Simulation summary

DFT (r2SCAN) run on HfZr₂TiSi₄ in Pm, substitutional niobium impurity at the zirconium site (site 1 of 2), 25% Nb finished: density of states within about 0.4 eV of the Fermi level = 0.340 states/eV per atom